Calculated properties

formula	symmetry	case	method	remark	result
monoclinic HfO2	P2_1/c, monoclinic	W-for-Hf substitution complexed with interstitial O, charge +1, spin 1/2, about C1 symmetry, nucleus: W with 7 O at 1.87 to 2.29 Å, part of the defect, 3.72 Å from the atom with the most spin	HSE06	transition-metal guests' couplings missed their lab check; this charge is never the stable one; the PAW potential made test molecules' isotropic parts too large; the isotropic part lacks core polarization; in a test radical the isotropic part was over 25% off the all-electron value	isotropic ¹⁸³W hyperfine coupling a -0.74 MHz
gallium zinc oxide (amorphous, 1 Ga per 5 Zn)	-	Zn atom (bonded to 4 O; 2.43 Å from the defect) at interstitial H (charge +1; as a hydroxyl; nearest metals Zn at 2.4 Å, Ga at 2.5 Å, Zn at 2.6 Å, Zn at 2.6 Å and Zn at 2.8 Å)	r2SCAN	not checked against measurements; a learned potential made the glass; includes a lasting rearrangement of the glass; without the cell's charged background, about 0.2 eV higher per unit of positive charge; with the core hole its sign may differ	initial-state Zn 1s binding-energy shift (relative to its element's mean in the defect-free film) 0.40 eV; initial-state Zn 1s binding-energy shift (relative to the same atom without the defect) 0.20 eV
6-atom antimony cluster supported on hydroxylated α-Al2O3(0001) bearing 15.3 bridging OH per square nanometre	-	unreacted with the surface	PBEsol	the same calculation in r2SCAN+rVV10 missed its lab check; the flat form isn't level	energy of the heaped or upright form less the flat-lying form -1.73 eV
reactant complex of the gas-phase ligand exchange WH2Cp2 + Al(N(CH3)2)3 → WH(N(CH3)2)Cp2 + AlH(N(CH3)2)2	-	singlet	r2SCAN-D4//ωB97X-D3(BJ)	not checked against measurements	enthalpy at 298 K relative to the separated reactants -50.3 kJ/mol